Calculated properties

Q: What does HSE06 (relaxed in HSE06) give for one hydrogen atom at an oxygen vacancy site in a-InGaZnO4 (cooling rate of 270 K/ps) (remark: a learned potential made the glass; not checked against measurements; in r2SCAN it would probably ionise first at some sites)?
A: The standard deviation over sites of the lowest single-hop barrier (charge +1, from H on metal to a hydroxyl) is 0.27 eV and the standard deviation over sites of the lowest single-hop barrier (charge +1, H moves among the metals) is 0.56 eV.